Calculated properties

- HfNb3Se2 [Cm]: r2SCAN+rVV10 mean atomic volume 20.2 A^3/atom
- Mg3AlSb2P [C2221]: r2SCAN+rVV10 G-modulus 29 GPa, Young modulus 73 GPa
- Bi4Ti3O12 [Pc], put: donor, on: anion, density: saturated, kelvin: 300, level: hse06-edges: py-sc-fermi, on r2SCAN's energies with HSE06's band edges log10 of the free electron concentration in cm⁻³ at 300 K 6.5, log10 of the dissolved donor concentration in cm⁻³ 20.3, EC − EF at 300 K 0.79 eV
- Ag2MgSn3Se2S6 [R-3m], (11-23)-oriented surface: r2SCAN meta-GGA specific surface energy 0.46 J m⁻²
- In2TiO5 [Pnma]: r2SCAN meta-GGA ρ 6.23 g/cm³, signed distance to the hull of all other phases (positive above) 0 meV atom⁻¹, cohesive energy per atom 5.36 eV per atom; vs measured: density 6280 kg/m³, or 6.28 g/cm³
- BiPd2RhTe2 [Pnma], (010) surface: DFT (PBEsol) specific surface energy 0.69 J m⁻²
- AcNbO4 [Cmc21]: r2SCAN+rVV10 ρ 7.56 g/cm³, cohesive energy per atom 7.13 eV per atom
- Cu2Al4S7 [C2], Ni_Cu defect: the study of a defect (r2SCAN, along one configuration coordinate) acceptor-related photoluminescence bandwidth (room temperature) 0.28 eV, defect Huang-Rhys factor S 5.7
- TlAg4Mg8Ga3Se16 [P-4m2]: HSEsol calculated bandgap 2.08 eV
- Ta12SnSe3 [P4mm], (001)-oriented surface: r2SCAN+rVV10 specific surface energy 0.34 J m⁻²
- ReRh [Pnma]: r2SCAN meta-GGA formation enthalpy -0.20 eV per atom
- Ca3MgS4 [Cmmm]: r2SCAN meta-GGA net magnetic moment μ 0.00 μB per atom